Calculated properties

| compound | method | remark | energy of Br in the substitutional position above its ground-state configuration there [eV] | relative energy of the substitutional Br–vacancy pair on Rh sites, referenced to the most stable Br state there [eV] | energy of the Br interstitial/interstitialcy relative to the lowest-energy Br configuration there [eV] |
|---|---|---|---|---|---|
| grain-boundary diffusion of Br along the Σ11 (113)[1-10] symmetric tilt boundary of fcc Rh | r²SCAN | this method missed its lab check | 0.00 | 0.39 | 2.72 |